First-principles data

| Crystal | Case | Functional | Remark | Result |
|---|---|---|---|---|
| CCHCHCHCHC* → CCHCHCCHC* + H* on Al/Ru-terminated RuAl(110) | - | RPBE//rev-vdW-DF2 | - | activation barrier from the adsorbed reactant 0.84 eV |
| PtHF₅(ads) → PtF₅(ads) + H(ads) on the Pt(111) surface | - | rev-vdW-DF2 | this method missed its lab check; the path may rise further; only an estimate, as no saddle converged; further bonds break past the saddle | activation barrier from the adsorbed reactant 1.01 eV |
| Hf(NH₂)Br₃* → Hf(NH)Br₃* + H* on Hf/N-terminated HfN(100) | - | optB88-vdW//rev-vdW-DF2 | the same calculation in rev-vdW-DF2 missed its lab check | activation barrier from the adsorbed reactant 1.36 eV |
| the reaction Al(N(CH3)2)2* → Al(N(CH3)2)* + N(CH3)2* on Al/Cu-terminated η2-CuAl(001) (axes b < c < a) | - | r2SCAN+rVV10//rev-vdW-DF2 | the same calculation in rev-vdW-DF2 missed its lab check; the barrier may be too low, as DFT didn't follow the whole path | activation barrier from the adsorbed reactant 1.43 eV |
| reaction Rh(EtCp)(cod)* → Rh(EtCp)* + cod* on Rh(211) precovered with 7.9 O per nm² | 1.78 nm² cell, cod: 1,5-cyclooctadiene | RPBE//rev-vdW-DF2 | the layer rearranges into a higher form than its reference, and a lower one may exist; DFT didn't follow the whole path; the reactant is unbound in this method, so this means little | activation barrier from the adsorbed reactant 2.19 eV |
| breakup of surface-bound HCOOH into adsorbed HCO and OH fragments on the (0001) face of ruthenium already carrying 2.9 CH₂CHCH₂ per square nanometer | surface cell area 1.02 nm² | r2SCAN+rVV10//rev-vdW-DF2 | the same calculation in rev-vdW-DF2 missed its lab check on clean surfaces' barriers | activation barrier from the adsorbed reactant 0.14 eV; energy of the transition state less that on the clean surface, both relative to the gas -0.04 eV |
| the reaction CH3CH(CH3)OH* → CH3CH(CH3)O* + H* on Mo(110) precovered with 1.8 CH2CHCHCH2 per nm² | 1.12 nm² cell | rev-vdW-DF2 | this method missed its lab check on clean surfaces' barriers; the layer has a lower arrangement that the search missed | activation barrier from the adsorbed reactant 0.29 eV; energy of the transition state less that on the clean surface, both relative to the gas 0.23 eV |
| Si₂H₆* → SiH₃SiH₂* + H* reaction on tmm-precovered (2.1 tmm/nm²) RuSi(110) of CsCl type with Ru/Si termination | 0.97 nm² cell, tmm: trimethylenemethane | optB88-vdW//rev-vdW-DF2 | the same calculation in rev-vdW-DF2 missed its lab check on clean surfaces' barriers; an adsorbate has partly split; it may split as it lands | activation barrier from the adsorbed reactant 0.53 eV |
| elementary step SiFI₃* + * → SiI₃* + F* on Mo₅Si₃(110) with Si termination | - | optB88-vdW//rev-vdW-DF2 | the same calculation in rev-vdW-DF2 missed its lab check; the path may rise further; only an estimate, as no saddle converged; further bonds break past the saddle | activation barrier from the adsorbed reactant 0.02 eV; energy of the transition state relative to the gas-phase reactant -0.85 eV |
| reaction Ir(Me-amd)(CO)2* → Ir(Me-amd)(CO)* + CO* on Ir(111) precovered with 11.2 Al per nm² | 1.61 nm² cell, Me-amd: N,N'-dimethylacetamidinate | r2SCAN+rVV10//rev-vdW-DF2 | the same calculation in rev-vdW-DF2 missed its lab check on clean surfaces' barriers; the surface itself rearranges; an adsorbed state may be short-lived; the barrier may be far too high, as the path may not begin at the reactant's lowest pose; the search may have missed a lower arrangement of the layer | activation barrier from the adsorbed reactant 1.90 eV |
| Si₂Cl₆* → SiCl₂SiCl₃* + Cl* step on ZrSi₂(021) with Si termination and axes c < a < b | - | r2SCAN+rVV10//rev-vdW-DF2 | the same calculation in rev-vdW-DF2 missed its lab check; an adsorbed state has a lower form, perhaps behind a barrier; DFT didn't follow the whole path | activation barrier from the adsorbed reactant 0.26 eV |
| decomposition of SiH₂Cl₂* to SiHCl₂* + H* over silicon-terminated TaSi₂(101̄2) with preadsorbed tantalum (17.7 atoms/nm²) | surface cell area 1.53 nm² | RPBE//rev-vdW-DF2 | the surface itself rearranges; an adsorbed state may be short-lived; it may split as it lands; the layer has a lower arrangement that the search missed; the barrier may be far too high, as the path may not begin at the reactant's lowest pose; the saddle is mainly another motion than the bond's breaking; further bonds break past the saddle | activation barrier from the adsorbed reactant 2.85 eV |
| the reaction Al(CH3)Cl* → Al(CH3)* + Cl* on Al-terminated D023-ZrAl3(110) | - | rev-vdW-DF2 | this method missed its lab check | activation barrier from the adsorbed reactant 0.12 eV |
| the reaction AlH(CH3)2* → Al(CH3)2* + H* on Al/Rh-terminated RhAl(110) precovered with 15.8 Al per nm² | 1.01 nm² cell | optB88-vdW//rev-vdW-DF2 | the same calculation in rev-vdW-DF2 missed its lab check on clean surfaces' barriers; the surface itself rearranges | activation barrier from the adsorbed reactant 0.32 eV; reverse activation barrier from the separately adsorbed products 0.09 eV; energy of the transition state relative to the gas-phase reactant -1.23 eV |
| the reaction Al(iPr-amd)Cl* → Al(iPr-amd)* + Cl* on Al/Cu-terminated θ-CuAl2(101) | iPr-amd: N,N'-diisopropylacetamidinate | r2SCAN+rVV10//rev-vdW-DF2 | the same calculation in rev-vdW-DF2 missed its lab check; the top lies below the separated reactants or products | activation barrier from the adsorbed reactant 0.31 eV |
| elementary step AlI₃* + * → AlI₂* + I* on Ni₂Al₃(101̄1) with Al termination | - | r2SCAN+rVV10//rev-vdW-DF2 | the same calculation in rev-vdW-DF2 missed its lab check; it probably has a faster way to split | activation barrier from the adsorbed reactant 0.33 eV; energy of the transition state relative to the gas-phase reactant -2.69 eV |
| the reaction Co(iPr-dad)2* → Co(iPr-dad)* + iPr-dad* on Co/Si-terminated CoSi(100) precovered with 15.4 Si per nm² | 1.56 nm² cell, iPr-dad: 1,4-diisopropyl-1,4-diazabutadiene | optB88-vdW//rev-vdW-DF2 | the same calculation in rev-vdW-DF2 missed its lab check on clean surfaces' barriers; the surface itself rearranges; an adsorbed state may be short-lived; the barrier may be far too high, as the path may not begin at the reactant's lowest pose; the layer is metastable; only an estimate, as no saddle converged | activation barrier from the adsorbed reactant 0.69 eV |
| reaction Hf(CH3O)(MeCp)2* → Hf(MeCp)2* + CH3O* on Si-terminated HfSi(210) (axes b < c < a) | - | r2SCAN+rVV10//rev-vdW-DF2 | the same calculation in rev-vdW-DF2 missed its lab check | activation barrier from the adsorbed reactant 1.36 eV |
| reaction Co(acac)2* → Co(acac)* + acac* on Si-terminated CoSi2(111) precovered with 4.7 I per nm² | 1.49 nm² cell, acac: acetylacetonate | r2SCAN+rVV10//rev-vdW-DF2 | the same calculation in rev-vdW-DF2 missed its lab check on clean surfaces' barriers; getting through the layer probably has a higher barrier; may be bound too weakly, as this method favours another spin; the top lies below the separated reactants or products | activation barrier from the adsorbed reactant -0.23 eV; energy of the transition state relative to the gas-phase reactant -1.05 eV |
| the reaction SiH3N(CH3)2* → SiH2N(CH3)2* + H* on Si-terminated IrSi(011) (axes b < a < c) precovered with 3.8 N(CH3)2 per nm² | 1.57 nm² cell | optB88-vdW//rev-vdW-DF2 | the same calculation in rev-vdW-DF2 missed its lab check on clean surfaces' barriers; the layer rearranges into a higher form than its reference, and a lower one may exist; it may split as it lands | activation barrier from the adsorbed reactant 0.30 eV |
| reaction Al(iPr-amd)I* → AlI* + iPr-amd* on Al-terminated NiAl(100) | iPr-amd: N,N'-diisopropylacetamidinate | r2SCAN+rVV10//rev-vdW-DF2 | the same calculation in rev-vdW-DF2 missed its lab check; DFT didn't follow the whole path | activation barrier from the adsorbed reactant 1.10 eV |
| the reaction Sc(cyclo[C(CH2)CHCHCHCH])(MeCp)2* → Sc(MeCp)2* + cyclo[C(CH2)CHCHCHCH]* on Sc/Si-terminated ScSi(010) (axes c < a < b) | - | rev-vdW-DF2 | this method missed its lab check; an adsorbate's ring lies on the surface, and has nearly left its metal | activation barrier from the adsorbed reactant 0.50 eV |
| reaction Mo(cyclo[CCHCHCHCH])(Cp)* → Mo(Cp)* + cyclo[CCHCHCHCH]* on Si-terminated hexagonal MoSi2(10-11) | - | optB88-vdW//rev-vdW-DF2 | the same calculation in rev-vdW-DF2 missed its lab check; the saddle has no imaginary mode on a rigid slab | activation barrier from the adsorbed reactant 0.33 eV |
| reaction SiH₃N(CH₃)₂* → N(CH₃)₂* + SiH₃* on Ni/Si-terminated NiSi(111) precovered with 0.6 iPr-dad per nm² | 1.54 nm² cell, iPr-dad: 1,4-diisopropyl-1,4-diazabutadiene | rev-vdW-DF2 | this method missed its lab check on clean surfaces' barriers; an adsorbed state may be short-lived | activation barrier from the adsorbed reactant 0.01 eV |